First-principles data

Within r2SCAN meta-GGA, one added water molecule (whole or as two hydroxyls) in amorphous Ga-Zn oxide (Ga:Zn = 1:1) (at a site beside a void where it rests at charge 0 as two hydroxyls, with O bonded to Zn at 1.96 Å, Zn at 2.02 Å, Zn at 2.14 Å, and O bonded to Zn at 1.95 Å, Zn at 1.99 Å, Zn at 2.35 Å, Fermi level at the conduction band minimum, against water vapour) (remark: a learned potential made the glass; not checked against measurements, and a related check on crystals missed; without dispersion; one site in one model) is found to have a defect formation energy, q = 0 of -0.60 eV.

near-interface O vacancy in Al2O3/Ge(001) (1.4 Å into the amorphous Al2O3 from interface 1, the upper (001) face of Ge against Al2O3, at a site bonded to 1 Al + 1 Ge, Fermi level at the VBM of Ge, against O2 molecules) was studied in HISS (remark: one site in one model; includes a wider rearrangement of the stack; not checked against measurements), where its formation energy (q = 0) equals 2.47 eV.

Within r²SCAN+rVV10//rev-vdW-DF2, BN(ads) on IrSi(011) (b < a < c setting) with outermost Si layer (remark: the same calculation in rev-vdW-DF2 missed its lab check) is found to have a reaction energy to form it from the gases BH3, NH3 and H2 of -0.74 eV.

Within HISS, O vacancy in amorphous In–Ga–O with a cation ratio In:Ga of 1:1 (averaged over sites, Fermi level at EC, chemical potential from ½O2) (remark: a learned potential made the glass; not checked against measurements; some of its traps are shallow in r2SCAN, and may ionise in a larger cell) is found to have a defect formation energy, q = 0 of 4.05 eV.

molecular N2 at an interstitial site in a-InGaZnO4 generated with a cooling rate of 270 K/ps (site next to a void, relaxing at q = 0 to an N2 molecule with one N–In bond of 2.53 Å and no metal bond on the other N, Fermi level at the CBM, referenced to gas-phase N2) was studied in HSE06 hybrid DFT (remark: a learned potential made the glass; not checked against measurements; without dispersion; one site in one model), where its defect formation energy, q = 0 equals 0.60 eV.

Within RPBE//rev-vdW-DF2, MoCl adsorbed on tetragonal MoSi2(110) with mixed Mo/Si termination (remark: the same calculation in rev-vdW-DF2 missed its lab check) is found to have an energy of formation from Mo(s), HCl(g) and H2(g) of -0.15 eV.

cyclo[C(CHC)CCHCHCH](ads) on Rh(211) was studied in optB88-vdW//rev-vdW-DF2 (remark: the same calculation in rev-vdW-DF2 missed its lab check), where its energy of formation from CH4(g) and H2(g) equals 6.82 eV.

O interstitial in amorphous In-Ga-Zn-O (In:Ga:Zn = 5:1:6) (at a site where it rests at charge 0 as a peroxide ion, with O bonded to Zn at 2.15 Å, In at 2.26 Å, Zn at 2.45 Å, and O bonded to Zn at 2.01 Å, In at 2.23 Å, Ga at 2.32 Å, Fermi level at the conduction band minimum, against ½O2) was studied in HSE06 hybrid DFT (remark: a learned potential made the glass; not checked against measurements, and a related check on crystals missed; one site in one model), where its defect formation energy, q = 0 equals 0.77 eV and its defect formation energy, q = -2 equals -0.07 eV.

SiClN(CH3)2/CoSi2(111) (Si-terminated) was studied in r²SCAN+rVV10//rev-vdW-DF2 (remark: the same calculation in rev-vdW-DF2 missed its lab check), where its formation energy, gas references CH4, NH3, SiH4, HCl and H2 equals -0.62 eV.

Within HSE06 hybrid DFT, H interstitial in amorphous In-Ga-Zn-O (In:Ga:Zn = 2:1:2) (3-site average, 1 In and 1 Zn neighboring the hydroxyl O, EF = EC, ½H2 reference) (remark: a learned potential made the glass; not checked against measurements) is found to have a defect formation energy, q = +1 of -0.69 eV.

Within optB88-vdW//rev-vdW-DF2, BC/TaSi2(10-12) (Si-terminated) (remark: the same calculation in rev-vdW-DF2 missed its lab check) is found to have a reaction energy to form it from the gases BH3, CH4 and H2 of 0.46 eV.

Within r²SCAN+rVV10//rev-vdW-DF2, CH3NH adsorbed on C49 TiSi2(021) with Si termination (a < c < b setting) (remark: the same calculation in rev-vdW-DF2 missed its lab check) is found to have a reaction energy to form it from the gases CH4, NH3 and H2 of -0.48 eV.

Within optB88-vdW//rev-vdW-DF2, AlHCl/RuAl(100) (Al-terminated) (remark: the same calculation in rev-vdW-DF2 missed its lab check) is found to have a formation energy referenced to solid aluminum and HCl gas of -2.05 eV.

the CCCHCO adsorbate on Co(0001) was studied in optB88-vdW//rev-vdW-DF2 (remark: the same calculation in rev-vdW-DF2 missed its lab check), where its reaction energy to form it from the gases CH4, H2O and H2 equals 5.61 eV.

Within HISS, interstitial oxygen in amorphous gallium zinc oxide (Ga:Zn = 1:2) (site hosting a peroxide anion at net defect charge 0, cation–O distances 1.89 Å (Ga) and 1.98 Å (Zn) for one atom, 1.96 and 1.98 Å (both Zn) for the other, electron chemical potential at the CBM, ½O2 reference state) (remark: a learned potential made the glass; not checked against measurements, and a related check on crystals missed; a single hole may be bound too weakly; one site in one model) is found to have a defect formation energy, q = -1 of -0.90 eV.

one added water molecule (whole or as two hydroxyls) in amorphous In-Ga-Zn oxide (In:Ga:Zn = 3:1:2) (at a site beside a void where it rests at charge 0 as two hydroxyls, with O bonded to Zn at 1.97 Å, Zn at 2.04 Å, In at 2.34 Å, and O bonded to Zn at 1.95 Å, Zn at 2.16 Å, In at 2.28 Å, Fermi level at the conduction band minimum, against water vapour) was studied in HSE06 hybrid DFT (remark: a learned potential made the glass; not checked against measurements, and a related check on crystals missed; without dispersion; one site in one model), where its defect formation energy, q = 0 equals -0.39 eV.

Within r2SCAN meta-GGA, interstitial oxygen in amorphous gallium zinc oxide (Ga:Zn = 5:1) (peroxide dumbbell when relaxed at charge 0, O–Ga bonds of 1.94/2.03 Å at one end and 1.91/2.08 Å at the other, εF at CBM, vs. ½O2) (remark: a learned potential made the glass; not checked against measurements, and a related check on crystals missed; a single hole may be bound too weakly; one site in one model; a lower form of another sort isn't counted) is found to have a defect formation energy, q = -1 of -0.27 eV.

Within optB88-vdW//rev-vdW-DF2, the CH3CC adsorbate on the Al/Ni-terminated NiAl(110) facet (remark: the same calculation in rev-vdW-DF2 missed its lab check) is found to have an energy of formation from CH4(g) and H2(g) of 3.50 eV.

Within optB88-vdW//rev-vdW-DF2, the NH2 adsorbate on Ru(10-15) (remark: the same calculation in rev-vdW-DF2 missed its lab check) is found to have an energy of formation from NH3(g) and H2(g) of -1.29 eV.

Within HSE06 hybrid DFT, N occupying the oxygen site in amorphous 3:1:1 In-Ga-Zn oxide (O site, originally CN = 3 with r(O–In) = 2.06, 2.06, 2.17 Å, EC − EF = 0, w.r.t. ½N2 and ½O2) (remark: a learned potential made the glass; not checked against measurements, and a related check on crystals missed; one site in one model) is found to have a defect formation energy, q = +1 of 4.83 eV and a defect formation energy, q = -1 of 3.80 eV.

Within HSE06 hybrid DFT, interstitial F in amorphous In-Zn oxide (In:Zn = 1:1) (at a site where it rests at charge -1 as a fluoride ion, with F bonded to Zn at 2.18 Å, In at 2.22 Å, In at 2.36 Å, In at 2.46 Å, Fermi level at the conduction band minimum, against ½F2) (remark: a learned potential made the glass; not checked against measurements; one site in one model) is found to have a defect formation energy, q = -1 of -3.16 eV.

the Si2 adsorbate on the Ni/Si-terminated NiSi(111) facet was studied in optB88-vdW//rev-vdW-DF2 (remark: the same calculation in rev-vdW-DF2 missed its lab check; an adsorbate's atoms are at most weakly bonded to each other), where its energy of formation from SiH4(g) and H2(g) equals -0.57 eV.

Within HSE06 hybrid DFT, an O vacancy near the interface of SiO2 on the ±c polar faces of 4H-SiC (3.4 Å into the amorphous SiO2 from interface 1, the Si face, (0001), of 4H-SiC against SiO2, at a site bonded to 2 Si, Fermi level at the VBM of 4H-SiC, against O2 molecules) (remark: one site in one model; not checked against measurements) is found to have a formation energy (q = +2) of 4.05 eV, a formation energy (q = +1) of 5.23 eV and a formation energy (q = 0) of 5.86 eV.

an interstitial N2 molecule in amorphous In-Ga-Zn oxide (In:Ga:Zn = 4:2:3) (at a site beside a void where it rests at charge 0 as an N2 molecule, with N bonded to Zn at 2.23 Å, and N bonded to Zn at 2.36 Å, Fermi level at the conduction band minimum, against N2 gas) was studied in DD-PBE0 (remark: a learned potential made the glass; not checked against measurements; without dispersion; one site in one model), where its defect formation energy, q = 0 equals 1.77 eV.

Within optB88-vdW//rev-vdW-DF2, Ta((CH3)3CN)(N(CH3)2)2N adsorbed on N-terminated ε-TaN(10-11) (remark: the same calculation in rev-vdW-DF2 missed its lab check) is found to have a formation energy referenced to solid Ta and gas-phase CH4, NH3 and H2 of 0.62 eV.

interstitial H near the Al2O3/Si(001) interface (1.5 Å into the amorphous Al2O3 from interface 2, the lower (001) face of Si against Al2O3, bonded to 1 O at charge +1, bonded to 1 Si at charge -1, Fermi level at the VBM of Si, against H2 molecules) was studied in HSE06 hybrid DFT (remark: one site in one model; its depth differs with its charge; not checked against measurements), where its formation energy (q = -1) equals 1.24 eV.

substitutional F on the O site in amorphous Ga-Zn-O (Ga:Zn = 1:5) (site: O, original bonds: Zn 1.90/1.95/1.99/2.06 Å, Fermi level: CBM, reference states: ½F2 and ½O2) was studied in HSE06 (relaxed in HSE06) (remark: a learned potential made the glass; not checked against measurements; one site in one model), where its defect formation energy, q = +1 equals -0.28 eV.

an H2O impurity (one molecule, intact or as two OH) in amorphous 3:2:1 In-Ga-Zn oxide (at a site beside a void where it rests at charge 0 as two hydroxyls, with O bonded to Ga at 1.96 Å, In at 2.11 Å, and O bonded to Ga at 2.01 Å, Zn at 2.15 Å, In at 2.28 Å, Fermi level at the conduction band minimum, against water vapour) was studied in HSE06 (relaxed in HSE06) (remark: a learned potential made the glass; not checked against measurements, and a related check on crystals missed; without dispersion; one site in one model), where its defect formation energy, q = 0 equals -1.19 eV.

SiClI2 on Si-terminated TiSi(210) (b < c < a setting) was studied in r²SCAN+rVV10//rev-vdW-DF2 (remark: the same calculation in rev-vdW-DF2 missed its lab check; some starts fell apart, so it may be short-lived), where its ΔE_form (ref. HCl(g), SiH4(g), HI(g), H2(g)) equals -4.26 eV.

Al(C2H5)(CH3)/Al3Ti(110) (Al-terminated) was studied in r²SCAN+rVV10//rev-vdW-DF2 (remark: the same calculation in rev-vdW-DF2 missed its lab check; some starts fell apart, so it may be short-lived), where its energy of formation from Al(s), CH4(g) and H2(g) equals 1.33 eV.

Within optB88-vdW//rev-vdW-DF2, SiHCl/NiSi2(111) (Si-terminated) (remark: the same calculation in rev-vdW-DF2 missed its lab check) is found to have a reaction energy to form it from the gases SiH4, HCl and H2 of -1.19 eV.

Al(C2H5)2Cp adsorbed on Al/Rh-terminated RhAl(110) was studied in RPBE//rev-vdW-DF2 (remark: the same calculation in rev-vdW-DF2 missed its lab check), where its formation energy (against Al(C2H5)2Cp(g)) equals -0.46 eV and its energy of formation from Al(s), CH4(g) and H2(g) equals 9.28 eV.